With r2SCAN, we obtain for SrGeP2O8 in C2/m, monoclinic (-0.5% uniaxial strain along [010]) a strain energy of 0.227 meV/atom and a uniaxial stress (tension positive) of -1.193 GPa. With HLE16, we obtain for KIF6 in R-3, rhombohedral a computed energy gap of 4.30 eV. With LDA, we obtain for K6F4BrCl in C2/m, monoclinic (remark: doubtful: it includes the strain energy of another functional's geometry) an alloy formation enthalpy from the Immm parent compounds K3F2Br and K3F2Cl of 2.197 meV/atom. With r2SCAN, we obtain for BeCN2 in I-4m2, tetragonal a lattice parameter along the a axis of 2.971 angstrom, a c lattice constant of 8.587 angstrom, a density ρ of 2.148 g/cm3, a mean nearest-neighbour (NN) spacing of 1.355 angstrom, a minimum distance from N to its nearest neighbors of 1.223 angstrom and a maximum distance from N to its first-shell neighbors of 1.223 angstrom. With LC-ωPBE, we obtain for La2Y2O4TeSe in Amm2 a computed min. direct gap of 7.565 eV. Calculations on Ir2Si3 in P6_3/mmc, hexagonal with PBEsol yield an elastic stiffness coefficient c33 of 459.2 GPa, an elastic stiffness coefficient c44 of 98.11 GPa and a Poisson's ratio (Hill) of 0.367. With N12, we obtain for Li2BaSrAs2 in P-3m1, trigonal a Debye temperature from elastic wave velocities of 292.3 K. Calculations on NbNiCd in F-43m, cubic with MACE-MPA-0 (machine-learned potential) yield a polycrystalline longitudinal elastic wave velocity vl of 4.834 km/s, a polycrystalline transverse sound velocity of 2.207 km/s and a Debye temperature from elastic wave velocities of 283.3 K. Calculations on CaCuO2 in P4/mmm (+1% uniaxial strain along [100]) with r2SCAN yield an electronic density of states near the Fermi level (within about 0.2 eV) of 0.174 states/eV per atom, a ⟨vF⟩ of 6.773 10⁵ m/s, a strain energy of 0.877 meV/atom and a uniaxial stress (tension positive) of 2.388 GPa. Calculations on Hf2Nb2In in I4/mmm with PBEsol yield an elastic stiffness coefficient c33 of 159.7 GPa, an elastic stiffness coefficient c44 of 66.27 GPa, an orientationally averaged unscreened plasma frequency of 4.720 eV, an in-plane Drude plasma frequency of 5.559 eV, a Drude plasma frequency for light polarized along c of 2.243 eV and a direction-averaged ρλ of 10.51 10⁻¹⁶ Ω m². With r2SCAN+D3(BJ), we obtain for ZrTi3F8 in R3m a formation energy of -3.12 eV/atom. With HISS, we obtain for V2MoCr in Fm-3m, cubic (-0.75% uniaxial strain along [110]) an electronic density of states near the Fermi level (within about 0.2 eV) of 0.660 states/eV per atom, a ⟨vF⟩ of 6.284 10⁵ m/s, a strain energy of 14.13 meV/atom and a uniaxial stress (tension positive) of 6.027 GPa. With r2SCAN, we obtain for AgAuCuSbS4 in P222, orthorhombic (remark: without LO-TO splitting) an ω_max(Γ) of 368 cm⁻¹. With PBEsol, we obtain for KHIBr in P6_3mc, hexagonal a G_VRH of 1.48 GPa, a Hill Young's modulus EH of 4.19 GPa, a Γ-point frequency of the computational cell's topmost phonon branch of 1460 cm⁻¹, an alloy formation enthalpy from the P63/mmc parent compounds KHBr2 and KHI2 of 2.342 meV/atom, a Poisson's ratio (Hill) of 0.417 and a polycrystalline longitudinal elastic wave velocity vl of 2.022 km/s. With PET-OMAD-S (machine-learned potential), we obtain for MgHg4S5 in R3m a G_VRH of 14.32 GPa, a Hill Young's modulus EH of 39.69 GPa, an elastic stiffness coefficient c11 of 83.57 GPa, an elastic stiffness coefficient c12 of 49.29 GPa, an elastic stiffness coefficient c13 of 42.60 GPa and an elastic stiffness coefficient c33 of 86.57 GPa. Calculations on Ag2B in P6_3/mmc, hexagonal with r2SCAN yield a ρ × λ parallel to the c axis of 8.761 10⁻¹⁶ Ω m².